DFT results

[r2SCAN+rVV10] (0001) face of beta-Si3N4 bearing 6.0 fluorine atoms and 6.0 NH groups per square nanometer, etch step (*N)2(*NH)SiF + COF2(g) → (*N)2SiF2 + *NH(COF) (COF2 breaking the Si-N back bond (to *NH)), 1.50 nm² surface cell: zero-point energy correction to the barrier relative to the adsorbed reactant = 0.01 eV, ΔE_ZPE of the transition state vs. separated reactants = 0.04 eV, ZPE correction to E_ads (before reaction) = 0.02 eV, ΔZPE of reaction, from isolated reactants to product = 0.08 eV
[r2SCAN+rVV10] Ge(100)-(2×1), with one H on each dimer atom, etch step (*Ge)2GeCl2 → the surface without it + GeCl2(g) (GeCl2 leaving; once the site has reacted with 1 HCl), 1.28 nm² cell (remark: the saddle may be that of another motion): ZPE correction to the activation barrier = -0.07 eV
[r2SCAN+rVV10] H-Si(110) surface with each top Si atom singly terminated, etch step (*Si)(*SiH)SiI2 → the surface without it + SiI2(g) (SiI2 leaving; once the site has reacted with 1 HI), 1.25 nm² surface cell: ZPE correction to the activation barrier = -0.06 eV, ZPVE correction to the reaction energy with the products desorbed and separated = -0.04 eV
[r2SCAN+rVV10] a-SiO2 with 4.1 F/nm², ligand transfer F* + Si(CH3)3(NMe2) → NMe2* + SiF(CH3)3, which hands NMe2 to a top Si atom (originally bonded to 3 O and 1 F), 1.45 nm² surface cell (remark: one patch of a glass that a learned potential made; the surface is metastable, as it has a lower form): ZPE correction to the activation energy from the adsorbed state = -0.02 eV, ZPVE correction to the saddle-point energy relative to isolated reactants = -0.02 eV, zero-point energy correction to the pre-reaction adsorption energy = 0 eV, difference in zero-point vibrational energy between the separated products and the separated reactants = 0.00 eV
[r2SCAN+rVV10] clean α-Al2O3(0001), ligand transfer O* + BF3 → O-BF2* + F*, which hands F to a top Al atom (originally bonded to 3 O), 1.37 nm² surface cell: ZPE correction to the activation energy from the adsorbed state = -0.01 eV, ZPVE correction to the saddle-point energy relative to isolated reactants = 0.01 eV, zero-point energy correction to the pre-reaction adsorption energy = 0.03 eV
[r2SCAN+rVV10] bare (001) surface of monoclinic ZrO2, etch step CCl4(g) → CCl3 (near the surface, with no covalent bond to it) + Cl (on 2 Zr), where the CCl3 is held as a cation (CCl4 breaking its C-Cl bond), 1.07 nm² surface cell (remark: the saddle may be that of another motion; the surface is metastable, as it has a lower form): ZPE correction to the activation energy from the adsorbed state = 0.00 eV, ZPVE correction to the saddle-point energy relative to isolated reactants = 0.01 eV
[r2SCAN+rVV10] Si(110) (rest of the surface covered with H), reaction AsH2* + H* → AsH* + H2(g) (elimination from an adsorbed fragment; the group's H leaves with the other site's H) at two bonded surface atoms (Ge-AsH2 and Ge-H), 1.25 nm² supercell: ZPE correction to the activation barrier = -0.10 eV